Relaxed structures from a DFT study of the gas-phase protolysis YCp3 + CH3OH → Y(CH3O)Cp2 + CpH

They can include metastable forms and fragments. Learned potentials proposed many of the starting structures.

A free molecule (11 C, 13 H, 1 O and 1 Y atoms, singlet), relaxed in ωB97X-D3(BJ):
26
pbc="F F F"
Y 0.108 0.045 0.002
C 2.385 2.228 -1.28
H 2.78 2.958 -0.546
H 3.256 1.744 -1.762
H 1.85 2.804 -2.063
O 1.556 1.295 -0.672
C -2.247 -0.804 -0.81
H -2.518 -1.841 -0.606
C -2.504 0.304 0.031
H -3.017 0.273 0.994
C -2.002 1.469 -0.614
H -2.059 2.49 -0.233
C -1.44 1.078 -1.852
H -0.959 1.738 -2.574
C -1.577 -0.329 -1.969
H -1.259 -0.935 -2.82
C 0.308 -0.709 2.51
H -0.096 -0.058 3.288
C -0.385 -1.768 1.87
H -1.421 -2.056 2.048
C 0.502 -2.376 0.949
H 0.274 -3.233 0.311
C 1.755 -1.707 1.038
H 2.654 -1.943 0.466
C 1.636 -0.683 2.005
H 2.421 0.017 2.292

The reactants' complex (16 C, 19 H, 1 O and 1 Y atoms, singlet), relaxed in ωB97X-D3(BJ):
37
pbc="F F F"
Y -0.143 -0.233 0.135
C 2.203 -0.762 -1.108
H 2.773 0.063 -1.536
C 2.364 -1.288 0.188
H 3.058 -0.923 0.945
C 1.454 -2.363 0.343
H 1.34 -2.988 1.23
C 0.764 -2.527 -0.884
H 0.016 -3.291 -1.093
C 1.209 -1.527 -1.776
H 0.868 -1.381 -2.802
C 1.269 1.11 1.969
H 2.303 1.36 1.726
C 0.831 -0.072 2.609
H 1.462 -0.898 2.936
C -0.575 0.001 2.753
H -1.21 -0.753 3.221
C -1.001 1.251 2.237
H -2.025 1.622 2.212
C 0.131 1.928 1.744
H 0.128 2.918 1.285
C -2.134 0.09 -1.71
H -1.977 0.664 -2.627
C -1.983 -1.305 -1.588
H -1.632 -1.979 -2.368
C -2.357 -1.672 -0.272
H -2.365 -2.684 0.136
C -2.786 -0.499 0.401
H -3.165 -0.456 1.421
C -2.632 0.594 -0.476
H -2.87 1.635 -0.256
C 1.434 2.569 -1.403
H 2.041 2.285 -2.277
H 1.12 3.621 -1.49
H 2.036 2.446 -0.494
O 0.297 1.716 -1.268
H -0.243 1.729 -2.064
